DFT results

| Crystal | Symmetry | Case | Theory | Remark | Result |
|---|---|---|---|---|---|
| tetragonal CdSc$_{2}$ZrO | P4/mmm | on the lattice of MgSc2ZrO | HISS | without LO-TO splitting | ω$_{max}$(Γ) 460 cm⁻¹ |
| orthorhombic Na$_{2}$PdPtP$_{2}$S$_{8}$ | Fmmm | - | HSE06 hybrid DFT | - | V/N 24.5 Å³/atom |
| cubic FrCs$_{3}$At$_{4}$ | Im-3m | - | r²SCAN+D3(BJ)-ATM | - | formation energy from the elements -1.81 eV per atom |
| tetragonal Fe$_{6}$SnGe | P4/mmm | - | DFT (PBEsol) | without LO-TO splitting | ω$_{max}$(Γ) 277 cm⁻¹ |
| orthorhombic Hf$_{2}$Ti$_{2}$CN$_{3}$ | Pmmm | - | r2SCAN meta-GGA | - | calculated density 9.703 g/cm³; mean distance to the closest neighbouring atom 2.189 Å; unit cell dimension a 3.127 Å; cell length b 4.425 Å; c lattice constant 6.268 Å; ⟨d$_{NN}$⟩ (Ti site, 6-fold coordination) 2.214 Å |
| monoclinic BaPbCu$_{4}$O$_{6}$ | C2/m | - | SevenNet-0 (machine-learned potential) | doubtful: the cell and its end members may not have kept one structure | alloy formation enthalpy from the Cmmm parent compounds BaCu$_{2}$O$_{3}$ and PbCu$_{2}$O$_{3}$ 5.389 meV atom⁻¹ |
| Pb4Sn2SeSTe4 | Cm | - | vdW-DF-cx | doubtful: it includes the strain energy of another functional's geometry | alloy formation enthalpy from the P3m1 parent compounds Pb$_{2}$SnSeTe$_{2}$ and Pb$_{2}$SnSTe$_{2}$ 0.895 meV atom⁻¹ |
| HfTiPt2W2 | Imm2 | - | DFT (PBEsol) | - | mean density of states in a window of roughly ±0.2 eV centred on E$_{F}$ 1.047 states/eV per atom |
| In2Ga2S3Se | Cm | +2% biaxial strain in the (100) plane | r²SCAN+D3(BJ) | - | V/N 25.4 Å³/atom |
| Mg3HgTe4 | P-43m | at 8 GPa | rev-vdW-DF2 | without LO-TO splitting | ω$_{max}$(Γ) 323 cm⁻¹ |
| rhombohedral BaCdBiBr | R-3m | - | DFT (PBEsol) | - | wavenumber of the lowest-lying optical phonon at the Brillouin zone centre (negative if imaginary) 20.18 cm⁻¹ |
| orthorhombic Bi$_{2}$WO$_{6}$ (bismuth tungstate) | Aea2 | -2.25% uniaxial strain along [010] | GW (G0W0 from HSE06) | - | computed E$_{g}$ 3.74 eV |
| monoclinic CoPtAl$_{5}$ | Cm | - | r2SCAN meta-GGA | - | mean density of states in a window of roughly ±0.2 eV centred on E$_{F}$ 0.344 states/eV per atom |
| monoclinic C$_{2}$HgN$_{2}$Te$_{2}$ | P2$_{1}$/c | - | G0W0+BSE | - | lowest direct exciton binding energy 0.728 eV; lowest dipole-allowed exciton energy 3.168 eV; n at 589 nm including e–h interaction 2.209 |
| orthorhombic MgCdZnO$_{3}$ | Imm2 | - | DFT (PBEsol) | without LO-TO splitting | ω$_{max}$(Γ) 547 cm⁻¹ |
| cubic ScRhCuSi | F-43m | - | DFT (PBEsol) | - | formation energy from the elements -0.65 eV per atom |